DD-r²SCAN + one-dimensional multiphonon theory with HSE06 coupling gives the tungsten–hydrogen complex (W_Hf–H_i) in monoclinic HfO2 in P21/c, no. 14 (spin-polarized, total moment 1 μB at charge state +2 and 2 μB at charge state +1, not the lowest-energy structure but a metastable one at charge state +1) (remark: the pair isn't bound at some charges; from an extrapolated curve; other routes probably dominate; such values missed their lab check badly, and real capture can be far faster) a direct multiphonon capture cross-section at 300 K (electron capture at charge +2) of 1.2e-21 cm².